## monoclinic Sr2Nb2O7 (C2/m), holes
r2SCAN + SOC results
highest power factor over relaxation time (300 K): 8.3 ×10¹⁰ W/(m K² s)
highest power factor over relaxation time (600 K): 18 ×10¹⁰ W/(m K² s)
highest power factor over relaxation time (900 K): 22 ×10¹⁰ W/(m K² s)

## monoclinic YCrO4F (C2/m)
r²SCAN results
electronic permittivity: 3.29
ionic permittivity: 5.10
refractive index: 1.82
birefringence: 0.065
reflectance below the gap: 0.084
electronic polarisability: 10.8 Å³ per formula unit

## tetragonal Cu2CrS4 (I-42m)
r2SCAN+rVV10 and r2SCAN results
remark: signs depend on the cell's orientation
piezoelectric stress coefficient (e14): -0.08 C/m²
piezoelectric stress coefficient (e36): 0.04 C/m²

## orthorhombic MgNi2Bi4 (Cmcm), 2p core orbital of nickel, reference: NiAl, in space group 221
r²SCAN results
binding energy from the Fermi level: 852.50 eV
binding energy shift: -0.30 eV
initial state part of the shift: -0.21 eV
screening part of the shift: -0.09 eV

## orthorhombic YNiIn2 (Cmcm)
r²SCAN results
thermal expansion at 300 K (a): 13.3 ppm/K
thermal expansion at 300 K (b): 11.3 ppm/K
thermal expansion at 300 K (c): 15.9 ppm/K

## tetragonal Ba2ZrMoO6 (I4/mmm)
r2SCAN+U results
rms displacement at 298 K (Ba, c): 0.078 Å
rms displacement at 298 K (Ba, perpendicular to c): 0.080 Å
rms displacement at 298 K (Zr, c): 0.055 Å
rms displacement at 298 K (Zr, perpendicular to c): 0.055 Å
rms displacement at 298 K (Mo, c): 0.050 Å
rms displacement at 298 K (Mo, perpendicular to c): 0.052 Å

## KCuHfS3 (Cmcm)
r²SCAN results
mean on site force constant (K): 29 N/m
mean on site force constant (Cu): 84 N/m
mean on site force constant (Hf): 153 N/m
mean on site force constant (S): 130 N/m

## orthorhombic BaSrGa4O8 (Imm2), T/K = 300
r²SCAN results
frequency below which heat is carried (50%): 44 cm-1
frequency below which heat is carried (90%): 220 cm-1

## Na2LiGaAs2 (Cmce)
r²SCAN results
mean on site force constant (Na): 28 N/m
mean on site force constant (Li): 49 N/m
mean on site force constant (Ga): 122 N/m
mean on site force constant (As): 103 N/m

## gamma-P3N5, T/K = 300
r²SCAN results
median speed (heat carriers along the worst direction): 3.6 km/s
median lifetime (heat carriers along the worst direction): 30 ps

## B2 RhAl (Pm-3m)
r²SCAN results
rms displacement along one axis at 298 K (Rh): 0.057 Å
rms displacement along one axis at 298 K (Al): 0.065 Å

## triclinic SrAl2(P2O7)2 (P-1)
r²SCAN results
nearest neighbours (P–O): 1.49 Å
nearest neighbours (Al–O): 1.84 Å
nearest neighbours (Sr–O): 2.47 Å

## Na5ReO6 (C2/m)
r²SCAN results
highest phonon frequency: 783 cm-1
mean phonon frequency: 328 cm-1
Debye temperature of the mean phonon frequency: 630 K
widest phonon gap: 36 cm-1
zero point energy: 61.1 meV/atom
isochoric specific heat at 298 K: 0.599 J/(g K)

## Zn2TeSe (I-42d)
r2SCAN+rVV10 and r2SCAN results
largest shear thickness coupling k2: 0.0 %
largest clamped film e31f: 0.02 C/m²
largest harvesting figure: 0 GPa

## Heusler Ni2ZrGa (Fm-3m)
r²SCAN results
plasma energy: 4.2 eV
root mean square Fermi speed: 0.35 ×10⁶ m/s
coupling weighted logarithmic mean phonon energy: 5.3 meV
coupling weighted root mean square phonon energy: 9.3 meV
lambda times mean square phonon energy: 150 meV²
phonon energy below which half of lambda lies: 5.4 meV

## dolomite CaMg(CO3)2
r²SCAN results
highest phonon frequency: 1585 cm-1
highest longitudinal phonon frequency at gamma: 1585 cm-1
mean phonon frequency: 572 cm-1
Debye temperature of the mean phonon frequency: 1096 K
widest phonon gap: 322 cm-1
zero point energy: 106.3 meV/atom
experiment: Debye temperature = 602.5 K (single crystal, 298 K, from elastic constants, Hill average from single-crystal elastic constants, ultrasonic pulse)

## tetragonal LaMgSn2 (I-42m)
r²SCAN results
vibrational free energy (50 K): 20 meV/atom
vibrational free energy (100 K): 14 meV/atom
vibrational free energy (200 K): -13 meV/atom
vibrational free energy (298 K): -52 meV/atom
vibrational free energy (600 K): -214 meV/atom
vibrational free energy (1000 K): -490 meV/atom

## ZnIn2SnP4 (I-42m)
r²SCAN results
largest shear thickness coupling k2: 0.0 %
largest clamped film e31f: 0.01 C/m²
largest harvesting figure: 0 GPa

## monoclinic Li2ZrO3, conduction electrons
r2SCAN + SOC results
Seebeck coefficient at 300 K (doping 1e+18 per cm³): -486 μV/K
Seebeck coefficient at 300 K (doping 1e+19 per cm³): -291 μV/K
Seebeck coefficient at 300 K (doping 1e+20 per cm³): -121 μV/K
Seebeck coefficient at 300 K (doping 1e+21 per cm³): -57 μV/K

## monoclinic NdYb3S6 (P21/m), T/K = 600
r2SCAN+rVV10 results
remark: metallic, and in good metals electrons carry most of the heat; the lattice part leaves out scattering by electrons, so may be too high
lattice thermal conductivity within one 100 nm grain (a): 1.2 W/(m K)
lattice thermal conductivity within one 100 nm grain (b): 1.9 W/(m K)
lattice thermal conductivity within one 100 nm grain (c): 0.92 W/(m K)

## monoclinic CaAsS3 (P21/c)
r²SCAN results
highest polar longitudinal frequency: 461 cm-1

## CdInAsS (R3m), at 600 K
r2SCAN+rVV10 results
cubic forces at classical thermal displacements percent of harmonic: 28
four phonon percent of heat carrying phonons scattering: 42
tunnelling percent of conductivity: 2

## Zr3AlO (Cmcm)
r²SCAN results
resistivity rise at 300 K: 0.38 % per K
resistivity at 77 K: 5.0 μΩ cm
resistivity of 8nm wire along best of three axes at 300 K: 25 μΩ cm
current weighted mean free path at 300 K: 4.5 nm
Drude lifetime at 300 K: 9.8 fs
electronic thermal conductivity by Wiedemann Franz at 300 K: 19 W/(m K)

## orthorhombic BaNd2O4 (Pnma), T/K = 300
r²SCAN results
lattice thermal conductivity: 3.0 W/(m K)
isotopically pure lattice thermal conductivity: 3.0 W/(m K)
lattice thermal conductivity in 100 nm grains: 2.3 W/(m K)
lattice thermal diffusivity: 1.4 mm²/s
isochoric heat capacity: 2.10 MJ/(m³ K)
heat capacity weighted anharmonic linewidth percent of frequency: 3.5